* LuThAl6 [P-6m2], neutral N interstitial, 24-atom cell, from the pure elements: r²SCAN+SOC (remark: doubtful: it includes the strain energy of another functional's geometry) defect formation enthalpy ΔH_f -0.88 eV
* Ge3N4 [I-43d, no. 220], C(N) defect, 1/16 substitution: HSEsol calculated max. energy gap near E_F 2.320 eV, calculated ε(lowest unoccupied) − ε(highest occupied) 2.320 eV, total magnetic moment per cell 1 μB, maximum local spin moment 0.407 μB
* Ga2Al3As4Sb [R3m], (11-20) surface, 8.3 Å film: PET-OMat-S (machine-learned potential) surface energy per unit area 0.56 J/m²
* ordered Mg0.75Zn0.25O(010) [C2/m, no. 12], 4.5 Å thick film: PBE+D3(BJ) ionization potential 4.21 eV
* CrWN2 [Pmm2]: PBE (remark: doubtful) a 2.764 Å, b-axis lattice constant 2.799 Å, lattice parameter c 4.818 Å, crystal density 11.75 g/cm3, mean nearest-neighbour (NN) spacing 2.111 Å, average distance between W and its 6 nearest neighbours 2.140 Å
* ordered Sc0.5In0.5N(100) [C2/m, no. 12], 4.8 Å thick film: PBE (remark: doubtful: it includes the strain energy of another functional's geometry) surface energy per unit area 2.08 J/m²
* half-Heusler ScAuSn [F-43m]: r2SCAN a 6.465 Å [measured: a = 6.422 Å (MgAgAs type, X-ray powder diffraction)]
* Rh2SiGe [Pmc21], (010) surface, 6.4 Å film: r2SCAN D(E) averaged from about 0.2 eV below to about 0.2 eV above E_F 0.387 states/eV per atom